Computed values

PBEsol+D3(BJ) run on InSbSe2Te (R3m), +2% biaxial strain in the (0001) plane, other dimensions held finished: energy relative to the unstrained cell = 7.230 meV/atom, mean in-plane stress, positive in tension = 2.370 GPa
PET-OMat-S (machine-learned potential) run on MnCoSeTe (P3m1), +1.5% uniaxial strain along [0001], other dimensions held finished: energy relative to the unstrained cell = 1.068 meV/atom, uniaxial stress, positive in tension = 1.208 GPa
rev-vdW-DF2 run on hexagonal GeSb₄Te₇, +1% biaxial strain in the (0001) plane finished: energy relative to the unstrained cell = 1.355 meV/atom, mean in-plane stress, positive in tension = 0.679 GPa
DFT (PBE) run on rock-salt SnTe (Fm-3m), +1.5% biaxial strain in the (001) plane finished: energy relative to the unstrained cell = 5.496 meV/atom, mean in-plane stress, positive in tension = 1.661 GPa